Task: estimate the r2SCAN+rVV10 result for monoclinic K2Hg2PtCl8 (C2/m, #12).
Answer: net magnetic moment μ 0.00 Bohr magnetons per atom

Q: What does r2SCAN meta-GGA give for trigonal LiOs2 (P-3m1, #164)?
A: The net magnetic moment μ is 0.00 Bohr magnetons per atom.

Q: What does r2SCAN meta-GGA give for rhombohedral Eu2PtSbCl (R3m, #160)?
A: The net magnetic moment μ is 2.82 Bohr magnetons per atom.

Q: What does r2SCAN+U give for Ag2CrF6 (P1)?
A: The net magnetic moment μ is 0.22 Bohr magnetons per atom.

Task: estimate the r2SCAN meta-GGA result for orthorhombic MgNiSi (Pnma, #62).
Answer: net magnetic moment μ 0.00 Bohr magnetons per atom

Q: What does optB86b-vdW give for Na2HoScO4 (P2/m) (remark: 4f moments left out)?
A: The net magnetic moment μ is 0.00 Bohr magnetons per atom.

Task: estimate the r2SCAN+U result for triclinic CrRuF7 (P-1, #2) (remark: the magnetic order is undecided).
Answer: net magnetic moment μ 0.11 Bohr magnetons per atom

Task: estimate the r2SCAN+rVV10 result for RhSeCl (P63mc).
Answer: net magnetic moment μ 0.00 Bohr magnetons per atom

Q: What does r2SCAN meta-GGA give for orthorhombic Y3NiAl2Si3 (Amm2, #38)?
A: The net magnetic moment μ is 0.00 Bohr magnetons per atom.

Q: What does r2SCANh give for Cu4WS5 (F-43m)?
A: The net magnetic moment μ is 0.00 Bohr magnetons per atom.

Q: What does r2SCAN+rVV10 give for orthorhombic TlMn2AuTe4 (Imma, #74) (remark: the magnetic order is undecided)?
A: The net magnetic moment μ is 0.53 Bohr magnetons per atom.

Task: estimate the r2SCAN meta-GGA result for trigonal SmMg2Pt2Sb3 (P3m1, #156) (remark: 4f moments left out).
Answer: net magnetic moment μ 0.00 Bohr magnetons per atom

Task: estimate the r2SCAN meta-GGA result for cubic lithium thioindate (Fd-3m, #227).
Answer: net magnetic moment μ 0.00 Bohr magnetons per atom

Q: What does r2SCAN meta-GGA give for orthorhombic TaNbOs (Amm2, #38)?
A: The net magnetic moment μ is 0.00 Bohr magnetons per atom.

Task: estimate the r2SCAN meta-GGA result for LaIrGe (P213).
Answer: net magnetic moment μ 0.00 Bohr magnetons per atom

Task: estimate the r2SCAN+U result for Co3F8 (P2).
Answer: net magnetic moment μ 0.00 Bohr magnetons per atom

Task: estimate the DFT (PBE) result for cubic ErScNi4 (F-43m, #216) (remark: 4f moments left out).
Answer: net magnetic moment μ 0.00 Bohr magnetons per atom

Q: What does r2SCAN meta-GGA give for Rb2KTaSe4 (C2/c)?
A: The net magnetic moment μ is 0.00 Bohr magnetons per atom.

Task: estimate the HSEsol result for monoclinic Li2CdAl2Te5 (Cm, #8).
Answer: net magnetic moment μ 0.00 Bohr magnetons per atom

Task: estimate the r2SCAN+rVV10 result for SiP2 (I-42m).
Answer: net magnetic moment μ 0.00 Bohr magnetons per atom

Q: What does r2SCAN meta-GGA give for triclinic PtScF6 (P-1, #2)?
A: The net magnetic moment μ is 0.00 Bohr magnetons per atom.

Task: estimate the r2SCAN+rVV10 result for orthorhombic KHg2(SO3)Cl3 (Cmc21, #36).
Answer: net magnetic moment μ 0.00 Bohr magnetons per atom

Task: estimate the r2SCAN+U result for orthorhombic BaMnCl5 (Pmmm, #47).
Answer: net magnetic moment μ 0.00 Bohr magnetons per atom

Q: What does r2SCAN+U give for NiVCl6 (P-31m) (remark: the magnetic order is undecided)?
A: The net magnetic moment μ is 0.38 Bohr magnetons per atom.

Task: estimate the r2SCAN meta-GGA result for monoclinic nickel metaborate (C2/c, #15).
Answer: net magnetic moment μ 0.00 Bohr magnetons per atom

Task: estimate the r2SCAN+U result for monoclinic TiWCl6 (C2, #5).
Answer: net magnetic moment μ 0.00 Bohr magnetons per atom

Q: What does r2SCAN meta-GGA give for rhombohedral Hf2W3Al (R-3m, #166)?
A: The net magnetic moment μ is 0.00 Bohr magnetons per atom.

Task: estimate the r2SCAN meta-GGA result for orthorhombic LiBC2O6 (C2221, #20).
Answer: net magnetic moment μ 0.00 Bohr magnetons per atom

Task: estimate the r2SCAN meta-GGA result for orthorhombic SrGa2Ge4 (Cmc21, #36).
Answer: net magnetic moment μ 0.00 Bohr magnetons per atom

Task: estimate the r2SCAN meta-GGA result for orthorhombic MnFeCoAs (Cmcm, #63).
Answer: net magnetic moment μ 0.00 Bohr magnetons per atom

Q: What does r2SCAN meta-GGA give for trigonal Mn2RuPd3Pt6 (P-3m1, #164)?
A: The net magnetic moment μ is 1.12 Bohr magnetons per atom.

Q: What does r2SCAN+rVV10 give for orthorhombic FeGaN2 (Pna21, #33)?
A: The net magnetic moment μ is 0.00 Bohr magnetons per atom.